formula	symmetry	case	functional	remark	result
pristine Mo(110)	-	reaction [C5H4N]* + Hf(NMe2)4 → NMe2* + [C5H4N]Hf(NMe2)3* (Hf(NMe2)4 = tetrakis(dimethylamido)hafnium) at a full inhibitor layer of pyridine (bound by pyridine → C5H4N* + ½ H2; 4.6 per nm²), 1.54 nm² supercell, gas pressure 10 Pa	transition-state theory on rev-vdW-DF2//r²SCAN+rVV10	not checked against measurements; a structure isn't fully relaxed; from a constrained structure, not a true saddle; with estimated vibrations	decadic logarithm of the rate coefficient in s⁻¹ for reaction out of the adsorbed state at 250 °C -25.7
solid Al2(C4H11N2)2(Me)4 (C4H11N2 has SMILES CC(C)(C)N[NH-])	-	molecular crystal, space group Pca21, 4 formula units per primitive cell, hypothetical packing copied from the Ga analogue, an ordered model of a disordered crystal	rev-vdW-DF2	-	mean r(Al–C) 1.977 angstrom; mean r(Al–N) 1.983 angstrom; minimum intermolecular H–H distance 2.21 angstrom; minimum intermolecular C–H distance 2.86 angstrom; minimum intermolecular C–C distance 3.82 angstrom; minimum intermolecular Al–C distance 4.11 angstrom
In0.5Ga0.5P(001)-(2×2), H-covered	-	reaction H* → H(g) (desorption of a radical) at a surface P atom, one hydrogen atom per dimer, 1.28 nm² surface cell	r²SCAN+rVV10	one random arrangement of the alloy	length of the P-H bond before it breaks 1.41 Å
titanium disilicide	Fddd	V_Ti–Br complex, 4 Ti and 10 Si neighbouring Br, after migration of one Si from its own sublattice to that of Ti	r2SCAN	not checked against measurements	binding energy of interstitial bromine to the vacancy excluding ZPE (positive for attraction) 2.52 eV; interstitial Br–vacancy binding energy including zero-point energy (positive = attractive) 2.52 eV
amorphous Si3N4, surface groups: 4.3 NH2/nm² + 4.3 NH/nm²	-	H2 adsorbed on a full inhibitor layer of trichloro(propyl)silane (bound by Si(nPr)Cl3 + H* → SiC3H7Cl2* + HCl; 2.6 per nm²), surface cell area 1.16 nm²	r²SCAN+rVV10	this method missed its lab check on layers' densities and losses; one patch of a glass that a learned potential made; the slab has a lower form	energy change on adsorption of the intact molecule (negative if bound) -0.05 eV
substitutional N on the O site in amorphous In-Ga-O (In:Ga = 1:5)	-	on a threefold-coordinated O site with Ga neighbors at 1.80, 1.85 and 1.95 Å in the pristine host	HSE06	a learned potential made the glass; not checked against measurements, and a related check on crystals missed; a single hole may be bound too weakly; one site in one model	(+/0) CTL below the CBM 1.95 eV; (0/-) CTL below the CBM 0.86 eV; (+/0) CTL above the VBM 1.24 eV; (0/-) CTL above the VBM 2.33 eV
2H-tungsten(IV) sulfide	P63/mmc	chromium substituting for tungsten	r²SCAN+rVV10 with HSE06 band edges	less sure for a partly filled d or f shell; this method missed its lab check	(0/-) CTL above the VBM 1.15 eV; (0/-) CTL below the CBM 0.43 eV
otherwise Cl-covered Ge(001)-2×1	-	reaction SiH2(g) → SiH2* (addition to dangling bonds; the Si atom bridges the two sites) at the two atoms of one dimer (bare Ge and bare Ge), 2.56 nm² cell	rev-vdW-DF2//r²SCAN+rVV10	not checked against measurements; a structure isn't fully relaxed	energy of reaction, from isolated reactants to product -2.79 eV
single Zn_Si defect 1.4 Å beneath the Si-terminated NiSi2(111) surface	-	-	rev-vdW-DF2	this method missed its lab check on pure metals	E_sub (Zn replacing Si, solid Zn and Si as references) 0.13 eV; segregation energy relative to the equivalent site 4.6 Å below the surface (negative if this site is favored) 0.43 eV
AlN(10-10) surface with every top-layer Al capped by one NH2 and every top-layer N capped by one H	-	reaction N-H* + N-AlMeCl* → (N)2AlCl* + CH4 (later ligand exchange; following N-H* + AlMe2Cl → N-AlMeCl* + CH4; the grafted Al is bonded to one N and one NH2 of the surface), 0.93 nm² supercell	r²SCAN+rVV10	-	ZPE contribution to the activation energy -0.12 eV
HfZrO4	Pc	Al on Hf's site next to interstitial H, polar orthorhombic phase, Hf and Zr in alternate (001) planes, charge 0, atom: O with 1 H at 0.98 Å, 1 Al at 1.97 Å, 1 Hf at 2.42 Å and 1 Zr at 2.43 Å, 1.0 Å from the defect	HSE06 ΔSCF on r²SCAN geometries	such values missed their lab check	O 1s BE shift referenced to the same crystallographic site in the pristine host 1.78 eV; O 1s XPS chemical shift vs. the mean of all oxygen sites in the defect-free crystal 1.54 eV
gas-phase ion-pair formation e⁻ + GaH2Ph → GaHPh⁺ + H⁻ + e⁻	-	-	PBE0-D3(BJ)//ωB97X-D3(BJ)	not checked against measurements	thermochemical reaction threshold ΔE(0 K) 8.98 eV
e + Si(OH)4 → OH + Si(OH)3+ + 2e (dissociative ionization, gas phase)	-	-	B2GP-PLYP-D3(BJ)//ωB97X-D3(BJ)	not checked against measurements	thermochemical reaction threshold ΔE(0 K) 12.50 eV
the gas-phase ligand exchange Al(CH3)2Cl + SiH2Cl2 → AlH(CH3)Cl + SiHCl2CH3	-	-	ωB97X-D3(BJ)	-	reacting Al-C bond length in reactant 1 1.94 angstrom; Al–C Mayer bond order in the first reactant (reacting bond) 1.10; Hirshfeld stockholder charge of the first reactant's aluminum atom 0.58 e; second reactant's reacting Si–H bond length 1.47 angstrom; Mayer bond order of the reacting Si-H bond in the second reactant 0.94; q_Hirshfeld(Si) in reactant 2 0.35 e
tetragonal (P42/nmc) ZrO2 with N on 3.12% of the anion sites and compensating vacancies on 1.56% of the O sites	-	clamped to the polar phase's (001) plane at 0% biaxial strain, in its own lowest orientation, Zr32O61N2 cell	r²SCAN+rVV10	-	cell volume normalised by the number of cation sites 33.87 Å3; average biaxial film stress σf (compressive negative) 1.5 GPa
elementary step NHN* + * → N2* + H* on Ru(0001)	-	-	harmonic transition-state theory on RPBE//rev-vdW-DF2	-	log10 k_fwd (s⁻¹) at 200 °C 5.3; log10 k_fwd (s⁻¹) at 300 °C 6.8; log10 k_fwd (s⁻¹) at 400 °C 7.8; log₁₀(k_−1/s⁻¹), reverse step, per site with θ = 1 for each reacting adsorbate, T = 300 °C -4.7